DFT (LDA) run on rutile-phase TiO2 containing 2 Y in place of Ti and 1 vacant O site per 8 formula units, most stable configuration considered, (110) epilayer with -2% biaxial strain, P1 symmetry, undistorted rutile axes ordered so that a ≤ b, one domain, fixed cell, 0 K (remark: the same calculation in r2SCAN+rVV10 missed its lab check; for one orientation of the dopants; the cell is polar, so this may be a frozen ferroelectric's response; undoped rutile TiO2 comes out much too soft) finished: cross-plane relative permittivity εr from the D–E chord between ±1 MV/cm = 15.5, electric-field-induced polarisation at 1 MV/cm along the stiffer of the two film-normal directions = 1.28 μC/cm2, energy stored per unit volume at a through-thickness field of 1 MV/cm of the stiffer polarity = 0.64 J/cm³
HSE06 ΔSCF on r²SCAN+rVV10 geometries run on α-cristobalite SiO2 (101) with silanol number αOH = 4.9 nm⁻² (single silanols), surface O atom (bonded to Si, and to Hf of the adsorbate; 0.3 Å below the adsorbate-free surface's top heavy atom) beside the adsorbed product of the step O-HfCl(OH)2* + H2O → O-Hf(OH)3* + HCl (earlier: HfCl4 binds at O-H and loses Cl as HCl, then H2O replaces the grafted group's Cl with OH, releasing HCl (twice)), areal coverage of 0.61 per square nanometer (remark: its lab check passed, but had no case like this; the product may have lower forms) finished: oxygen 1s ionisation energy referred to the adsorbate-free surface's vacuum level after calibration against a single measured line = 537.17 eV, oxygen 1s core-electron binding energy shift (ΔCEBE) from the same level in the substrate = -0.78 eV
rev-vdW-DF2//r²SCAN+rVV10 run on F-covered Al(100) at a coverage of 18.9 F atoms/nm², starting from the clean surface, reaction 1/2 F2(g) → F(surface), surface unit cell of 1.27 nm² (remark: r2SCAN+rVV10 missed its lab check; a rebuilt layer, which a real surface needn't reach) finished: ΔEr averaged over coverage from 0 to this value = -4.63 eV, mean reaction energy between 12.6 nm⁻² and this coverage = -4.66 eV
optB88-vdW//r²SCAN+rVV10 run on clean W(110) surface, reaction [C5H7O2]* + Mo(cht)(CO)3 → [C5H7O2]Mo(cht)(CO)2* + CO (Mo(cht)(CO)3 = tricarbonyl(cycloheptatriene)molybdenum) at a full inhibitor layer of acetylacetone (enol) (bound by Hacac → C5H7O2* + ½ H2; 2.7 per nm²), 1.48 nm² surface unit cell (remark: not checked against measurements; a spectator ligand has slipped on or left its metal) finished: reaction energy before product desorption, relative to the separated reactants = 0.88 eV
PBE0-D3(BJ) run on gaseous Ru(EtCp)Et(CO)2 finished: shortest Ru-C bond length (center to ligand) = 1.852 Å, r_max(Ru–C), central atom to ligand = 2.285 Å, q(Ru) of the central atom, IAO = 0.64 e, Bader charge of the central Ru atom = 0.77 e
DD-PBE0 on HSE06 geometries run on Si-I, substitutional Sn impurity neighboring a substitutional Ga impurity, q = 0, S = 1/2, approximately C_3v symmetry (remark: probably depends on the cell's size) finished: net spin magnetization summed over all Ga sites = 0.11 electrons, net spin magnetization summed over all Si sites = 0.75 electrons, net spin magnetization summed over all Sn sites = 0.15 electrons
r²SCAN+rVV10 run on a-HfO2 with an OH site density of 6.7 sites/nm², reaction O-[C3H9Si]* + MoCl5 → O-MoCl4* + [C3H9Si]Cl at a full inhibitor layer of (dimethylamino)trimethylsilane (bound by SiMe3(NMe2) + H* → SiC3H9* + C2H7N; 2.5 per nm²), 1.19 nm² surface unit cell (remark: an unconfirmed saddle; one patch of a glass that a learned potential made; other bonds change too) finished: length of the reacting Si–Cl bond in the transition-state structure = 2.38 Å, length of the reacting Mo–O bond in the transition-state structure = 1.76 Å, length of the reacting Si–O bond in the transition-state structure = 2.12 Å, length of the reacting Mo–Cl bond in the transition-state structure = 2.53 Å
r²SCAN+rVV10//rev-vdW-DF2 run on MoBr2* → MoBr* + Br* on the Si-terminated Mo3Si(110) surface (remark: this method puts whole depositions too far uphill) finished: energy change of the surface reaction, each species adsorbed on its own = 0.32 eV
r²SCAN+rVV10 run on polar orthorhombic (Pca21) ZrO2 with Y on 9.38% of the cation sites and V on 9.38% of the cation sites, stress-free, one quasi-random Zr26Y3V3O64 cell (remark: the polar phase is strongly distorted) finished: effective coordination of O atoms = 3.0, mean bond distance of O to its bonded neighbours = 2.085 Å
r²SCAN+rVV10 run on Lu-doped rocksalt Al0.67Sc0.33N with 4.17% of the cation sites substituted, zero external stress, random alloy modelled by one Al30Sc16Lu2N48 SQS (remark: this method missed its lab check) finished: ΔE vs. wurtzite (B4) = 112.5 meV per formula unit
DFT (r2SCAN) run on hydrogen interstitial defect in a-In-Zn-O, In/Zn = 1/3, mean over samples, Fermi level at the conduction band minimum, against ½H2 (remark: a learned potential made the glass; the activation energy is too high, to judge by measurements) finished: E_f + Em (lowest formation energy, long-range migration barrier), q = +1 = -0.16 eV
r²SCAN with semicore states run on amorphous In-Ga-Zn-O (In:Ga:Zn = 2:2:1), Ga atom (bonded to 4 O at 1.81 to 1.95 Å), pristine, quenched model 6 (remark: such values missed their lab check; a learned potential made the glass) finished: C_Q (e²qQ/h) of ⁷¹Ga = -22.5 MHz
DFT (r2SCAN) run on rock-salt MgO, migration of the Cu interstitial, path: the lowest for long-range travel, charge +1 (remark: not checked against measurements) finished: energy barrier to migration with the cell volume changed hydrostatically by -1.5% = 0.214 eV, energy barrier to migration with the cell volume changed hydrostatically by +1.5% = 0.177 eV, activation energy for migration in the most favorable orientation, (001) biaxial strain of -2% = 0.158 eV, lowest migration barrier over all orientations with uniaxial stress along [110] giving -1% strain = 0.164 eV
DFT (r2SCAN) run on Ru-doped Σ3 (112)[1-10] symmetric tilt grain boundary of fcc Cu, Cu-site substitution, solute areal density 6.39 nm⁻² finished: minimum Ru-Cu internuclear distance = 2.52 Å, closest Ru-Ru approach = 2.53 Å, Bader-analysis charge state of the ruthenium solute (negative = electrons gained) = -0.15 e, extra boundary-normal displacement of the grains compared with the clean boundary (positive = expansion) = 0.09 Å
ωB97M-V//ωB97X-D3(BJ) run on gas-phase ion-pair formation e⁻ + Sb(vinyl)2 → Sb(vinyl)⁺ + C2H3⁻ + e⁻ (remark: not checked against measurements) finished: thermodynamic threshold (T = 0 K) = 9.81 eV
rev-vdW-DF2//r²SCAN+rVV10 run on MeOH adsorbed on Ge(100)-(2×1), with one H on each dimer atom, molecularly adsorbed at 0.78 per nm² (remark: not checked against measurements) finished: adsorption energy, defined as E(adsorbate/surface) − E(surface) − E(free adsorbate) = -0.27 eV
r²SCAN+rVV10 run on Br2 adsorbed on TiN(111), with a full layer of NH in the places of the next N, coverage 1.08 per nm², reacted: split into Br (on Ti) and Br (unbound), 1 Br-Br bond opened (remark: not checked against measurements; an idealized termination) finished: reactive adsorption energy from the gas (negative if exothermic) = -2.63 eV
a collision-limit estimate on CCSD(T)//PBE0-D3(BJ) run on gas-phase reaction SeMe(vinyl) → SeMe + vinyl (remark: not checked against measurements) finished: log10(k∞,max/s⁻¹) at 200 °C = -15.2, log10(k∞,max/s⁻¹) at 300 °C = -9.3, log10(k∞,max/s⁻¹) at 400 °C = -5.1
DFT-PBEsol run on wurtzite AlN with In on 12.5% of the cation sites and Gd on 12.5% of the cation sites, stress-free, one quasi-random Al36In6Gd6N48 cell, single domain (remark: the same calculation in r2SCAN+rVV10 missed its lab check) finished: piezoelectric charge coefficient (d33) = 9.1 pm/V, piezoelectric charge coefficient (d31) = -4.1 pm/V, piezoelectric charge coefficient (d15) = -5.2 pm/V, thin-film piezoelectric coefficient d33,f along c, substrate-clamped = 5.88 pm/V
LAK on r²SCAN geometries run on amorphous In-Ga-Zn-O (In:Ga:Zn = 4:2:3), Ga atom (bonded to 4 O at 1.85 to 1.92 Å) (the lower in coupling of 2 such), pristine, quenched model 2 (remark: such values missed their lab check; a learned potential made the glass) finished: C_Q (e²qQ/h) of ⁷¹Ga = -20.9 MHz
PBE0-D3(BJ)/SMD//B3LYP-D4 run on the aqueous oxidation of the Ge-S bond of GeH2(OH)-SGeH3 (a cluster model of GeS2) by Br2, 3 further explicit waters, etchant at 1 mol/L, multistep oxidation (remark: this method missed its lab check; the change with temperature is unreliable; the vibrations don't confirm a saddle; B3LYP-D4 and ωB97M-V disagree, so the saddle may be misplaced) finished: log10 of the per-bond transition state theory rate in s⁻¹ at 80 °C in 1 M etchant = 7.3
r²SCAN-D4//ωB97X-D3(BJ) run on process AlH2(SH)(g) + e⁻ → AlH(SH)(g) + H⁺(g) + 2e⁻ (remark: not checked against measurements) finished: thermodynamic threshold (T = 0 K) = 16.98 eV
r²SCAN+rVV10 run on amorphous porous organosilicate (SiCOH) with a 2:3 molar ratio of methyl groups to silicon (Si27C18O45H54 structural model), one CH4 molecule, saddle point at a single cell's diffusion bottleneck, whose center is 2.39 Å from the closest atom of the guest-free glass, closest contact d(H–O) = 2.29 Å (remark: the glass is a bond-switching model; a lower path may be missing; the top is approximate, as no saddle converged) finished: 7th highest harmonic normal-mode frequency of the gas species with the glass network fixed = 1330 cm^-1, 8th highest harmonic normal-mode frequency of the gas species with the glass network fixed = 1320 cm^-1, 9th highest harmonic normal-mode frequency of the gas species with the glass network fixed = 1310 cm^-1, 10th highest harmonic normal-mode frequency of the gas species with the glass network fixed = 190 cm^-1, 11th highest harmonic normal-mode frequency of the gas species with the glass network fixed = 180 cm^-1, 12th highest harmonic normal-mode frequency of the gas species with the glass network fixed = 110 cm^-1
RPBE ΔSCF on r²SCAN+rVV10 geometries run on bare Ru(0001), C atom (bonded to 3 H and N; C-N 1.44 Å; one of 4 alike) of intact adsorbed Sn(NMe2)4, coverage 0.99 per nm² (remark: its lab check passed, but had no case like this; partly dissociated, with a bond stretched by over 18%; at best metastable, as a reacted form is lower) finished: C 1s core-level binding energy relative to EF (calibrated against one experimental peak) = 284.76 eV